DFT results

1. hafnium tungsten vanadium oxide (HfW2VO8) in P-4m2, no. 115: r2SCAN meta-GGA mean atomic volume 12 Å3/atom
2. tantalum niobium tungsten oxide (Ta2NbWO8) in P2/m, no. 10: PW91 electronic DOS in a window of about ±0.4 eV centered on the Fermi energy 0.456 states/eV per atom
3. copper selenide (CuSe) in P4/nmm, no. 129, +0.8% biaxial strain parallel to (001): DFT-LDA calculated energy gap 0.0 eV
4. Fe3SbO4F3 in R32, no. 155: r2SCAN meta-GGA maximum site-projected spin moment 3.640 μ_B